crystal & symmetry & theory & remark & heat of formation [eV per atom] & observed \\
\hline
RuNiGe$_{2}$ & P4/mmm & r²SCAN & - & -0.06 & - \\
MgS2O6 & R3 & PBEsol+D3(BJ) & - & -1.72 & - \\
Tl$_{2}$PbI$_{4}$ & C2/m & r²SCAN & - & -0.89 & - \\
potassium thiogallate & I4/mcm & r2SCAN-L & - & -1.16 & - \\
Pb$_{6}$SnS$_{7}$ & R$\bar{3}$m & r²SCAN & - & -0.65 & - \\
MgHgGe$_{2}$P$_{4}$ & I$\bar{4}$ & r²SCAN & - & -0.21 & - \\
Zr$_{6}$AuP$_{2}$ & P$\bar{6}$2m & PET-OMat-S (machine-learned potential) & - & -0.77 & - \\
Y$_{3}$RhGa$_{3}$Si$_{2}$ & P$\bar{6}$2m & SOGGA & - & -0.88 & - \\
CdHg3ZnTe5 & R3m & SCAN & doubtful: it includes the strain energy of another functional's geometry & -0.27 & - \\
Hf$_{2}$MoPd & Fm$\bar{3}$m & PBEsol & - & -0.42 & - \\
Pt$_{4}$ZnCuAl$_{2}$ & Cmmm & HSE06 & - & -0.92 & - \\
CdZn$_{6}$Te$_{7}$ & R3m & r2SCAN+D4 & doubtful: it includes the strain energy of another functional's geometry & -0.54 & - \\
PbGe2Si5 & Pmm2 & r²SCAN & - & 0.16 & - \\
SrGe$_{2}$Br$_{6}$ & C2/m & rVV10 & - & -1.37 & - \\
chalcopyrite AuInTe$_{2}$ & - & PBEsol+SOC & - & -0.16 & - \\
FeRh$_{4}$Ge$_{3}$ & P4/mmm & HSE06 & - & -0.49 & - \\
Ta$_{10}$CoCu & C2/m & MACE-MPA-0 (machine-learned potential) & - & 0.07 & - \\
RbKAuAs & P2$_{1}$/m & optB86b-vdW & - & -0.52 & - \\
ordered Zr$_{0.5}$Ti$_{0.5}$Al$_{3}$ & P4/mmm & r²SCAN & - & -0.46 & - \\
Ir3Ga & Cmmm & r2SCAN+SOC & - & -0.16 & - \\
HgGaSe$_{2}$ & R$\bar{3}$m & r²SCAN & - & -0.33 & - \\
thortveitite-type In2Ge2O7 & C2/m & vdW-DF-cx & - & -1.64 & - \\
Ti$_{2}$InN & R$\bar{3}$m & RPA@r2SCAN & - & -1.07 & - \\
TaSi$_{3}$CGe$_{3}$ & Pmm2 & PET-MAD-S 1.6 (machine-learned potential) & - & 0.24 & - \\
LiMg$_{3}$La$_{2}$Pd$_{4}$ & C222 & r2SCAN+SOC & - & -0.64 & - \\
AgGaTe2 & I-42d & BLYP+D4 & - & -0.22 & formation enthalpy = -140.2 kJ/mol \\
CaMgSF$_{2}$ & P4mm & r²SCAN & - & -3.22 & - \\
Sc$_{3}$Sn & P6$_{3}$/mmc & r2SCAN+rVV10 & - & -0.51 & - \\
HfZrTiTe$_{3}$S$_{3}$ & P1 & SCAN+rVV10 & - & -1.28 & - \\
AgIn$_{2}$BiS$_{2}$ & I$\bar{4}$m2 & r²SCAN & - & -0.31 & - \\
In$_{4}$As$_{3}$Bi & P$\bar{4}$3m & HSE06 & - & -0.25 & - \\
TeOBr$_{2}$ & Pca2$_{1}$ & HSE06+D3(BJ) & doubtful: it relaxed to a cell whose proportions differ from the given one's by over 8% & -0.68 & - \\